First-principles data

At the r2SCAN on HSE06 geometries level, C on N's site next to Zr on Al's site in wurtzite AlN (P63mc) (charge -1, spin 1/2, about Cs symmetry, nucleus: N with 3 Al at 1.84 to 1.88 Å and 1 Zr at 2.09 Å, 2.09 Å from the atom with the most spin, mean of 2 alike) (remark: rough, as it's sensitive to the k-mesh; in a test radical the isotropic part was over 25% off the all-electron value) shows an isotropic part of the nitrogen-14 hyperfine tensor of 5.15 MHz and an axial part b of the ¹⁴N hyperfine interaction (A∥ = a_iso + 2b) of 1.43 MHz.